Compound & Space group & System & Functional & Bond angle B-H-Ge [degrees] \\
\hline
diamond-cubic Ge & Fd-3m & B on Ge's site next to interstitial H, at the measured lattice, charge 0, C3v symmetry, atom: the defect's H, with 1 B and 1 Ge as neighbours & r2SCAN meta-GGA & 180 \\